PET-OMat-S (machine-learned potential) run on Nb6IrAu (space group No. 200) finished: Hill shear modulus = 69.06 GPa, Hill-averaged Young's modulus = 185.1 GPa, C11 = 336.9 GPa, C12 = 120.2 GPa, C44 = 50.67 GPa, Γ-point frequency of the computational cell's topmost phonon branch = 283.6 cm-1
r2SCAN+rVV10 run on LuO2 (space group No. 12), As_O defect (next to 1 O), 1 out of 16 finished: M_tot per cell = 1 Bohr magnetons, largest atomic spin magnetic moment = 0.148 Bohr magnetons